DFT results

* MgZn3S3Te [P3m1], neutral Mg vacancy, 32-atom cell: r²SCAN computed electronic gap between occupied and empty levels 0.000 eV